DFT results

free-standing (100) slab of polar orthorhombic (Pca21) ZrO2 with 6 cation layers, polar axis c, 1×2 cell, bare, doped with 1 Al for Zr and 1 F for O per 51 Å² cell, dopants in the middle layers | PBEsol on r²SCAN+rVV10 geometries (remark: not checked against measurements; the doped film is only metastable) | solution energy per aluminum atom, corundum and HF in, monoclinic ZrO2 and H2O out: -0.011 eV per Al | magnitude of the dopant-induced change in the vacuum potential step across the slab: 0.05 eV